Computed values

MgLuCu<sub>2</sub> (Fm-3m) / PBEsol (remark: without LO-TO splitting) / highest Γ-point phonon frequency: 244 cm^-1